First-principles data

According to PBE, a sheet of TaNbSe2S2I4 has a CBM depth below vacuum of 3.61 eV.
At the LDA level, an atomically thin sheet of TiBr<sub>2</sub> shows a CBM depth below vacuum of 4.21 eV.
At the BLYP level, an atomically thin sheet of Si<sub>3</sub>H (+2% in-plane biaxial strain) shows a CBM depth below vacuum of 3.60 eV.
At the PBE level, an atomically thin sheet of W<sub>2</sub>S<sub>3</sub>Se (remark: doubtful) shows a CBM depth below vacuum of 3.88 eV.
At the LAK level, an atomically thin sheet of WMoSe<sub>4</sub> (in-plane uniaxial ε = +3.6%, ⊥ shortest lattice translation) shows a CBM depth below vacuum of 3.82 eV.
At the HSE06 level, an atomically thin sheet of Ge<sub>2</sub>Sc<sub>2</sub>S<sub>5</sub> shows a CBM depth below vacuum of 4.83 eV.
According to HSE06, an atomically thin sheet of AlI<sub>3</sub> has a CBM depth below vacuum of 3.49 eV.
At the LDA level, an atomically thin sheet of InGaS<sub>2</sub> (remark: doubtful) shows a CBM depth below vacuum of 4.40 eV.
At the PBE level, a sheet of InGaSe2 (-1.6% uniaxial strain in its plane, at right angles to a shortest lattice vector) (remark: doubtful) shows a CBM depth below vacuum of 4.33 eV.
According to HSE06@PBE, an atomically thin sheet of Mo<sub>3</sub>SSe<sub>3</sub>Te<sub>2</sub> (+0.5% in-plane biaxial strain) (remark: doubtful) has a CBM depth below vacuum of 3.45 eV.
According to PBE, an atomically thin sheet of MoTe<sub>2</sub> (-0.5% in-plane biaxial strain) has a CBM depth below vacuum of 3.76 eV.
According to PBE, an atomically thin sheet of MoS<sub>2</sub> (uniaxial strain of -1% parallel to the shortest primitive vector) has a CBM depth below vacuum of 4.21 eV.
According to PBE, an atomically thin sheet of TiPt<sub>2</sub>S<sub>2</sub>Se<sub>4</sub> (uniaxial strain of -1% parallel to the shortest primitive vector) (remark: doubtful) has a CBM depth below vacuum of 4.88 eV.
According to PBE+D3, an atomically thin sheet of GaS has a CBM depth below vacuum of 3.84 eV.
At the PBE level, an atomically thin sheet of P<sub>2</sub>Te<sub>2</sub>S shows a CBM depth below vacuum of 3.83 eV.
At the HSEsol level, a sheet of Al6Se5S (+0.5% biaxial strain in its plane) shows a CBM depth below vacuum of 3.79 eV.
According to SCAN, an atomically thin sheet of SnCdSSe (remark: doubtful) has a CBM depth below vacuum of 3.51 eV.
At the HSE06@PBE level, an atomically thin sheet of PdS<sub>2</sub> shows a CBM depth below vacuum of 4.20 eV.
According to r2SCAN, an atomically thin sheet of Sb<sub>2</sub>SeTe<sub>2</sub> (remark: doubtful) has a CBM depth below vacuum of 4.71 eV.
According to PBE, an atomically thin sheet of Ge<sub>2</sub>PBr (+2.4% in-plane biaxial strain) has a CBM depth below vacuum of 4.60 eV.
According to LDA, a sheet of LaTe2I2 has a CBM depth below vacuum of 4.77 eV.
At the PBE level, an atomically thin sheet of As<sub>2</sub>S<sub>3</sub> shows a CBM depth below vacuum of 3.79 eV.
At the HSE06+D3(BJ)-ATM level, an atomically thin sheet of InS (+3.2% in-plane uniaxial strain perpendicular to the shortest lattice vector, other dimensions fixed) shows a CBM depth below vacuum of 4.34 eV.
According to HSE06@PBE, an atomically thin sheet of WSeS (uniaxial strain of +0.75% parallel to the shortest primitive vector) (remark: doubtful) has a CBM depth below vacuum of 3.28 eV.
At the HSE06@PBE level, an atomically thin sheet of BiSbTe<sub>3</sub> (in-plane uniaxial ε = +1.5%, ⊥ shortest lattice translation) shows a CBM depth below vacuum of 4.18 eV.
According to r2SCAN, an atomically thin sheet of SnSSe (remark: doubtful) has a CBM depth below vacuum of 5.36 eV.
According to PBEsol, an atomically thin sheet of Al<sub>2</sub>SeS has a CBM depth below vacuum of 3.95 eV.
According to r2SCAN+D3(BJ), a free-standing 2D crystal of CdMgCl4 (biaxial in-plane strain ε = +0.75%) has a CBM depth below vacuum of 3.26 eV.
At the r2SCAN level, an atomically thin sheet of SnBiSbSe<sub>4</sub> (remark: doubtful) shows a CBM depth below vacuum of 4.93 eV.
At the LDA level, a sheet of ZrSnS4 (+0.8% uniaxial strain in its plane, at right angles to a shortest lattice vector) shows a CBM depth below vacuum of 6.57 eV.
According to PBE+U, a sheet of CrOBr (+3% biaxial strain in its plane) has a CBM depth below vacuum of 5.35 eV.
At the PBE level, a sheet of WSeTe shows a CBM depth below vacuum of 3.62 eV.